Relaxed structures from a DFT study of Cu on Al's site at the Al core of the 30° Shockley partial in AlSb (F-43m)

They can include metastable forms and reference structures, such as a clean host or a free molecule. Learned potentials proposed many of the starting structures, and made any amorphous part.

The defect in the dipole's cell (Al287CuSb288, charge -2), relaxed in r2SCAN:
576
Lattice="23.3494 -21.4254 1.0394 22.1577 21.4254 -0.9375 0 0 17.4789" pbc="T T T"
Sb 13.612 10.253 -0.397
Al 16.156 11.136 -0.261
Al 31.294 11.133 -0.331
Sb 18.734 6.683 -0.21
Sb 26.317 6.658 -0.179
Al 28.835 7.547 -0.239
Al 21.268 7.56 -0.175
Sb 21.233 10.236 -0.19
Sb 28.789 10.224 -0.243
Al 23.76 11.119 -0.186
Sb 16.182 13.816 -0.232
Al 18.72 14.701 -0.156
Al 26.273 14.688 -0.181
Sb 23.883 3.102 -0.09
Al 18.808 4.01 -0.138
Al 26.412 3.977 -0.117
Sb 23.756 13.797 -0.147
Sb 18.788 17.377 -0.065
Sb 26.298 17.365 -0.097
Al 24.012 0.426 0.042
Al 16.576 0.457 0.048
Al 21.325 18.283 -0.038
Sb 14.119 -0.487 0.136
Al 14.142 -3.17 0.299
Al 29.261 -3.041 0.256
Sb 31.912 -7.545 0.423
Sb 34.442 -3.887 0.421
Al 11.684 -6.87 0.499
Al 34.442 -6.579 0.526
Sb 11.712 -4.238 0.507
Sb 9.135 -7.633 0.641
Al 6.643 -3.149 0.771
Al 36.999 -3.062 0.91
Sb 6.698 -0.455 0.931
Al 4.248 0.489 1.043
Sb 44.897 -0.461 1.164
Al 42.392 0.444 1.228
Sb 4.608 3.146 1.319
Sb 37.169 -0.402 1.363
Al 7.175 4.019 1.393
Sb 7.237 6.697 1.494
Al 37.547 4.064 1.611
Sb 37.611 6.731 1.651
Al 9.789 7.559 1.702
Sb 12.441 3.077 1.826
Sb 35.053 3.23 1.789
Al 32.58 7.606 1.794
Sb 32.566 10.273 1.829
Al 12.345 11.185 1.762
Al 30.199 3.982 1.933
Sb 14.914 6.684 1.869
Sb 30.09 6.671 1.94
Sb 17.432 10.247 1.937
Sb 10.437 -0.668 1.997
Sb 32.682 -0.44 1.999
Al 14.972 4.007 1.954
Sb 22.532 6.668 2.017
Al 25.059 7.548 2.004
Al 17.453 7.57 1.961
Sb 25.015 10.225 1.995
Al 19.967 11.129 1.993
Al 27.534 11.111 1.95
Sb 19.979 13.807 2.031
Sb 27.52 13.785 1.986
Al 22.506 14.698 2.049
Al 27.842 0.403 2.124
Sb 20.082 3.114 2.07
Sb 27.677 3.092 2.066
Al 22.611 3.992 2.08
Sb 22.559 17.375 2.14
Al 25.082 18.283 2.115
Sb 25.308 -0.454 2.226
Al 20.243 0.444 2.245
Sb 17.732 -0.45 2.293
Al 12.822 0.45 2.253
Sb 20.395 -18.299 2.393
Al 22.912 -17.39 2.357
Sb 22.988 -14.714 2.44
Al 22.99 -6.686 2.448
Sb 22.93 -4.014 2.376
Al 17.879 -3.123 2.404
Al 25.456 -3.122 2.375
Al 17.959 -13.813 2.504
Al 25.515 -13.819 2.451
Sb 17.972 -11.139 2.532
Sb 25.546 -11.143 2.482
Al 20.487 -10.25 2.483
Al 28.078 -10.247 2.53
Sb 20.469 -7.576 2.466
Sb 28.076 -7.574 2.498
Al 15.418 -6.708 2.55
Sb 15.377 -4.031 2.499
Sb 30.579 -3.988 2.466
Al 30.607 -6.653 2.581
Al 10.399 -3.283 2.619
Al 33.1 -2.988 2.551
Al 34.978 0.679 2.61
Sb 33.166 -11.171 2.69
Al 12.931 -10.294 2.673
Sb 12.92 -7.628 2.71
Sb 35.713 -7.548 2.741
Al 7.873 -6.758 2.84
Sb 7.885 -4.092 2.904
Al 38.261 -6.692 2.981
Al 8.163 0.461 3.001
Sb 38.319 -4.016 3.067
Al 40.878 -3.141 3.168
Sb 3.081 -0.459 3.236
Al 0.586 0.459 3.298
Sb 41.14 -0.471 3.393
Al 38.632 0.397 3.491
Sb 8.501 3.087 3.562
Sb 38.791 3.099 3.744
Al 11.079 3.917 3.943
Sb 11.075 6.621 3.917
Al 36.355 7.597 3.856
Al 33.855 4.151 3.985
Sb 33.822 6.8 3.987
Al 13.612 7.559 4.03
Sb 13.612 10.252 3.972
Al 31.308 11.134 4.033
Sb 31.417 3.077 4.147
Al 28.839 7.563 4.121
Sb 28.795 10.24 4.127
Al 16.153 11.141 4.11
Sb 16.173 13.823 4.14
Sb 16.259 3.113 4.179
Al 18.798 4 4.236
Al 26.408 3.983 4.231
Sb 18.728 6.675 4.161
Sb 26.324 6.664 4.188
Al 21.263 7.557 4.195
Sb 21.233 10.234 4.179
Al 23.761 11.122 4.184
Sb 23.767 13.802 4.221
Al 18.712 14.702 4.219
Al 26.288 14.696 4.188
Al 31.569 0.359 4.265
Sb 23.885 3.106 4.275
Sb 18.77 17.378 4.316
Sb 26.341 17.378 4.269
Al 21.304 18.282 4.338
Sb 21.536 -0.453 4.421
Sb 29.034 -0.451 4.396
Al 16.411 0.449 4.446
Al 24.047 0.433 4.394
Sb 24.162 -18.288 4.536
Al 19.131 -17.405 4.594
Al 26.698 -17.381 4.551
Sb 26.779 -14.705 4.64
Al 21.723 -13.823 4.633
Sb 24.26 -7.577 4.642
Sb 19.15 -4.019 4.586
Sb 26.738 -4.016 4.585
Al 21.663 -3.124 4.551
Al 29.271 -3.107 4.615
Sb 13.879 -0.468 4.563
Sb 19.208 -14.722 4.671
Al 29.318 -13.815 4.709
Sb 21.748 -11.145 4.665
Sb 29.36 -11.135 4.728
Al 16.713 -10.26 4.728
Al 24.272 -10.251 4.662
Sb 16.695 -7.588 4.719
Al 19.207 -6.692 4.652
Al 26.791 -6.685 4.668
Al 14.099 -3.139 4.674
Sb 14.21 -11.167 4.825
Al 31.901 -10.237 4.849
Sb 31.918 -7.548 4.789
Sb 34.489 -3.911 4.785
Al 11.624 -6.698 4.877
Al 34.456 -6.603 4.898
Sb 11.59 -3.999 4.892
Sb 9.129 -7.62 5.01
Al 6.708 -3.155 5.136
Sb 6.976 -0.471 5.241
Al 35.105 0.713 5.219
Al 37.059 -3.103 5.264
Al 4.446 0.458 5.374
Sb 44.819 -0.46 5.558
Al 42.317 0.448 5.631
Sb 37.427 -0.476 5.71
Sb 4.638 3.131 5.678
Al 7.194 4.009 5.743
Sb 7.248 6.691 5.852
Al 37.593 4.073 5.951
Sb 37.622 6.738 6.021
Sb 35.107 3.232 6.127
Al 9.796 7.557 6.065
Al 12.347 11.178 6.134
Sb 12.4 3.05 6.219
Sb 14.901 6.665 6.243
Al 32.578 7.615 6.198
Sb 32.562 10.279 6.211
Al 14.949 3.982 6.332
Al 30.166 3.985 6.317
Sb 30.087 6.67 6.301
Al 17.443 7.559 6.33
Sb 17.429 10.238 6.303
Al 27.532 11.108 6.323
Sb 20.088 3.114 6.437
Sb 27.651 3.102 6.435
Al 22.615 3.993 6.449
Sb 22.533 6.669 6.386
Al 25.059 7.546 6.371
Sb 25.014 10.223 6.365
Al 19.965 11.123 6.36
Sb 19.982 13.801 6.396
Sb 27.514 13.781 6.363
Al 22.51 14.696 6.413
Sb 32.96 -0.394 6.472
Sb 22.568 17.375 6.498
Al 25.09 18.288 6.469
Sb 17.761 -0.455 6.596
Sb 25.28 -0.459 6.611
Al 20.264 0.444 6.58
Al 27.792 0.425 6.57
Al 22.901 -17.388 6.73
Sb 20.38 -18.296 6.766
Sb 22.983 -14.711 6.811
Al 25.509 -13.81 6.823
Sb 20.468 -7.574 6.842
Al 22.99 -6.686 6.822
Sb 15.379 -4.039 6.84
Sb 22.929 -4.014 6.752
Sb 30.596 -3.979 6.841
Al 17.88 -3.128 6.759
Al 25.456 -3.128 6.752
Al 12.664 0.431 6.805
Al 17.969 -13.807 6.871
Sb 17.975 -11.134 6.907
Sb 25.547 -11.134 6.851
Al 20.491 -10.247 6.856
Al 28.082 -10.241 6.902
Sb 28.085 -7.564 6.869
Al 15.423 -6.714 6.904
Al 30.623 -6.657 6.948
Al 33.135 -3.034 6.892
Al 12.931 -10.299 7.008
Sb 12.922 -7.635 7.004
Sb 33.168 -11.175 7.058
Sb 35.714 -7.556 7.12
Al 7.867 -6.769 7.22
Al 10.373 -3.279 7.194
Sb 7.863 -4.106 7.312
Al 38.259 -6.693 7.365
Sb 38.309 -4.014 7.471
Sb 3.125 -0.451 7.527
Al 40.864 -3.133 7.553
Al 0.625 0.46 7.613
Al 8.002 0.489 7.557
Sb 10.369 -0.661 7.81
Sb 41.06 -0.456 7.816
Al 38.547 0.467 7.955
Sb 8.462 3.117 7.953
Sb 38.78 3.144 8.131
Al 36.355 7.607 8.226
Al 11.056 3.932 8.326
Al 33.866 4.047 8.345
Sb 11.066 6.63 8.291
Sb 13.615 10.247 8.342
Sb 33.847 6.724 8.352
Al 13.608 7.557 8.401
Al 31.294 11.13 8.408
Sb 16.279 3.115 8.546
Sb 31.388 3.129 8.53
Sb 18.733 6.684 8.529
Al 28.834 7.54 8.498
Sb 21.231 10.236 8.55
Sb 28.79 10.218 8.495
Al 16.157 11.133 8.479
Sb 16.185 13.812 8.508
Al 31.623 0.463 8.617
Sb 23.879 3.103 8.649
Al 18.807 4.011 8.602
Al 26.402 3.984 8.622
Sb 26.314 6.661 8.56
Al 21.266 7.561 8.564
Al 23.758 11.119 8.554
Sb 23.755 13.797 8.593
Al 18.723 14.699 8.584
Al 26.272 14.69 8.559
Sb 26.297 17.367 8.642
Sb 18.793 17.376 8.676
Al 21.328 18.283 8.702
Sb 21.496 -0.451 8.8
Sb 29.104 -0.445 8.751
Al 24.016 0.429 8.783
Al 16.572 0.457 8.787
Sb 24.172 -18.288 8.895
Al 26.708 -17.384 8.906
Al 21.652 -3.123 8.924
Sb 14.116 -0.487 8.875
Al 19.136 -17.398 8.973
Sb 19.208 -14.717 9.044
Sb 26.783 -14.708 9
Al 21.725 -13.82 9.006
Sb 21.753 -11.142 9.036
Al 24.277 -10.248 9.035
Sb 24.268 -7.573 9.012
Al 19.195 -6.688 9.024
Al 26.799 -6.681 9.04
Sb 19.135 -4.013 8.958
Sb 26.749 -4.008 8.957
Al 14.14 -3.17 9.039
Al 29.285 -3.109 8.996
Al 29.325 -13.826 9.072
Sb 29.36 -11.143 9.096
Al 16.703 -10.258 9.1
Sb 16.679 -7.583 9.092
Sb 14.188 -11.143 9.196
Al 31.9 -10.244 9.219
Sb 31.913 -7.553 9.164
Al 11.683 -6.871 9.239
Sb 11.71 -4.239 9.247
Sb 34.464 -3.908 9.165
Al 34.448 -6.606 9.268
Sb 9.134 -7.636 9.38
Al 6.642 -3.149 9.511
Al 37.023 -3.064 9.651
Sb 6.697 -0.455 9.671
Al 4.247 0.489 9.783
Sb 44.903 -0.461 9.903
Al 42.4 0.446 9.967
Sb 37.193 -0.404 10.096
Sb 4.607 3.146 10.058
Al 7.175 4.018 10.133
Sb 7.237 6.697 10.235
Al 37.567 4.07 10.353
Sb 37.614 6.736 10.394
Al 9.789 7.557 10.442
Sb 35.065 3.254 10.548
Al 32.585 7.607 10.548
Al 12.347 11.176 10.501
Sb 12.441 3.076 10.566
Sb 14.914 6.683 10.61
Sb 32.565 10.273 10.57
Sb 10.436 -0.669 10.737
Al 14.972 4.006 10.694
Sb 30.093 6.668 10.678
Al 25.057 7.547 10.748
Al 17.452 7.569 10.701
Sb 17.432 10.246 10.678
Sb 25.015 10.224 10.734
Al 19.967 11.129 10.733
Al 27.533 11.111 10.688
Sb 27.52 13.785 10.724
Sb 20.081 3.114 10.809
Sb 27.66 3.102 10.815
Al 22.61 3.993 10.824
Al 30.176 3.984 10.758
Sb 22.53 6.668 10.757
Sb 19.979 13.807 10.772
Al 22.506 14.698 10.789
Sb 32.735 -0.443 10.867
Al 27.84 0.426 10.947
Sb 22.56 17.375 10.881
Al 25.082 18.284 10.856
Sb 25.315 -0.455 10.966
Sb 17.73 -0.45 11.031
Al 12.82 0.45 10.993
Al 20.241 0.444 10.984
Sb 20.398 -18.298 11.132
Al 22.914 -17.389 11.096
Sb 22.934 -4.011 11.116
Al 17.878 -3.123 11.143
Al 25.462 -3.124 11.127
Sb 22.989 -14.713 11.179
Al 17.964 -13.81 11.244
Al 25.516 -13.818 11.19
Sb 25.546 -11.141 11.222
Al 20.49 -10.248 11.223
Sb 20.471 -7.574 11.205
Sb 28.075 -7.574 11.242
Al 22.993 -6.683 11.189
Sb 15.376 -4.032 11.238
Sb 30.57 -3.999 11.23
Sb 17.974 -11.137 11.272
Al 28.079 -10.249 11.27
Al 15.418 -6.709 11.289
Al 30.611 -6.671 11.326
Al 33.1 -3.059 11.284
Sb 33.166 -11.174 11.432
Al 12.931 -10.296 11.414
Sb 12.919 -7.629 11.449
Al 10.399 -3.284 11.359
Al 35.057 0.715 11.372
Sb 35.718 -7.558 11.483
Al 7.873 -6.759 11.579
Sb 7.885 -4.092 11.644
Al 38.265 -6.696 11.721
Al 8.162 0.461 11.741
Sb 38.324 -4.02 11.812
Al 40.883 -3.142 11.908
Sb 3.08 -0.458 11.976
Al 0.585 0.459 12.039
Sb 41.151 -0.472 12.131
Al 38.646 0.396 12.236
Sb 8.501 3.087 12.302
Sb 38.795 3.099 12.49
Al 36.356 7.598 12.602
Al 11.079 3.917 12.683
Sb 11.075 6.62 12.657
Sb 33.823 6.802 12.739
Sb 13.612 10.251 12.715
Al 33.858 4.154 12.757
Al 13.612 7.558 12.771
Al 31.308 11.134 12.776
Sb 16.259 3.114 12.919
Sb 31.418 3.09 12.935
Sb 18.728 6.675 12.901
Sb 26.324 6.662 12.929
Al 21.263 7.556 12.937
Al 28.838 7.563 12.869
Sb 21.233 10.234 12.919
Sb 28.795 10.239 12.861
Al 16.153 11.141 12.851
Al 23.761 11.122 12.924
Sb 16.172 13.822 12.883
Al 26.288 14.696 12.927
Sb 23.884 3.106 13.016
Al 18.798 4 12.976
Al 26.408 3.981 13.007
Sb 23.767 13.802 12.961
Al 18.712 14.702 12.959
Sb 26.341 17.378 13.008
Al 24.047 0.433 13.143
Al 31.576 0.38 13.138
Sb 18.769 17.378 13.059
Al 21.304 18.282 13.078
Sb 21.536 -0.453 13.155
Sb 29.041 -0.444 13.183
Al 16.41 0.449 13.185
Sb 24.162 -18.287 13.276
Al 19.134 -17.404 13.334
Al 26.697 -17.381 13.291
Sb 19.151 -4.019 13.324
Sb 26.74 -4.012 13.335
Al 21.664 -3.124 13.293
Sb 13.879 -0.468 13.302
Sb 19.209 -14.722 13.412
Sb 26.779 -14.705 13.379
Al 21.724 -13.822 13.373
Al 29.318 -13.815 13.449
Sb 21.749 -11.144 13.405
Al 24.273 -10.249 13.403
Sb 24.261 -7.575 13.383
Al 19.207 -6.691 13.392
Al 26.792 -6.683 13.415
Al 14.098 -3.139 13.413
Al 29.272 -3.101 13.389
Sb 29.359 -11.134 13.469
Al 16.714 -10.259 13.469
Sb 16.695 -7.587 13.458
Sb 31.917 -7.546 13.537
Sb 34.479 -3.907 13.531
Sb 14.21 -11.166 13.566
Al 31.9 -10.236 13.59
Al 11.624 -6.698 13.616
Al 34.456 -6.6 13.63
Sb 11.59 -3.999 13.631
Sb 9.129 -7.62 13.749
Al 6.708 -3.155 13.875
Al 37.056 -3.095 14
Sb 6.976 -0.471 13.981
Al 35.065 0.667 13.986
Al 4.445 0.458 14.115
Sb 44.817 -0.46 14.299
Sb 37.425 -0.471 14.441
Al 42.314 0.448 14.376
Sb 4.638 3.131 14.418
Al 7.194 4.01 14.483
Sb 7.248 6.691 14.592
Al 37.577 4.068 14.694
Sb 37.622 6.735 14.765
Al 9.795 7.559 14.804
Sb 35.104 3.208 14.88
Al 12.344 11.186 14.873
Sb 12.4 3.051 14.959
Sb 14.901 6.666 14.984
Sb 30.084 6.679 15.041
Al 32.575 7.617 14.953
Sb 17.428 10.238 15.044
Sb 32.564 10.281 14.952
Al 14.949 3.982 15.072
Al 30.185 3.995 15.141
Sb 22.535 6.667 15.125
Al 25.061 7.546 15.115
Al 17.443 7.559 15.071
Sb 25.015 10.223 15.104
Al 19.965 11.124 15.101
Al 27.533 11.106 15.061
Sb 19.981 13.801 15.136
Sb 27.515 13.78 15.101
Sb 20.088 3.114 15.176
Sb 27.667 3.089 15.184
Al 22.617 3.991 15.194
Al 22.509 14.696 15.153
Sb 22.567 17.374 15.238
Al 25.09 18.288 15.209
Sb 17.762 -0.455 15.333
Sb 32.958 -0.317 15.318
Al 20.265 0.444 15.317
Sb 25.278 -0.457 15.35
Al 27.805 0.404 15.395
Sb 20.379 -18.297 15.507
Al 22.9 -17.389 15.47
Sb 22.927 -4.015 15.491
Al 17.881 -3.127 15.498
Al 25.451 -3.123 15.503
Al 12.666 0.431 15.545
Sb 22.983 -14.712 15.551
Al 17.967 -13.808 15.611
Al 25.509 -13.809 15.562
Sb 17.975 -11.135 15.646
Sb 25.547 -11.133 15.591
Al 20.489 -10.248 15.596
Al 28.082 -10.236 15.642
Sb 20.467 -7.575 15.581
Sb 28.088 -7.56 15.612
Al 15.424 -6.712 15.644
Al 22.987 -6.686 15.563
Sb 15.379 -4.038 15.579
Sb 30.6 -3.958 15.603
Al 33.124 -2.952 15.615
Al 12.931 -10.297 15.749
Sb 12.923 -7.632 15.743
Al 30.622 -6.632 15.692
Sb 33.167 -11.172 15.799
Sb 35.708 -7.547 15.86
Al 10.373 -3.279 15.933
Al 7.868 -6.769 15.959
Al 38.254 -6.688 16.103
Sb 7.863 -4.106 16.051
Sb 38.299 -4.011 16.211
Al 40.855 -3.132 16.292
Sb 3.125 -0.451 16.268
Al 8.003 0.489 16.297
Al 0.623 0.46 16.354
Sb 10.37 -0.661 16.549
Sb 41.048 -0.455 16.557
Al 38.53 0.465 16.7
Sb 8.463 3.118 16.692
Sb 38.774 3.143 16.872
Sb 11.066 6.631 17.03
Al 36.348 7.611 16.965
Al 11.056 3.933 17.065
Al 33.794 4.025 17.081
Sb 33.853 6.711 17.091
Al 13.607 7.561 17.14
Cu 31.604 0.475 17.334
Sb 31.387 3.007 17.263
Sb 16.28 3.115 17.285
Sb 21.492 -0.451 17.539
Sb 29.217 -0.402 17.496
Sb 24.172 -18.288 17.635
Al 26.707 -17.383 17.646
Al 19.129 -17.401 17.713
Sb 26.783 -14.707 17.739
Al 21.721 -13.824 17.745
Sb 19.134 -4.013 17.697
Sb 26.747 -4.014 17.696
Al 21.65 -3.122 17.663
Sb 19.206 -14.72 17.784
Al 29.325 -13.824 17.811
Sb 21.749 -11.147 17.775
Sb 29.361 -11.141 17.835
Al 16.703 -10.256 17.839
Al 24.272 -10.252 17.774
Sb 16.68 -7.581 17.832
Sb 24.262 -7.58 17.751
Al 19.194 -6.687 17.764
Al 26.789 -6.679 17.779
Sb 14.19 -11.14 17.935
Al 31.899 -10.235 17.957
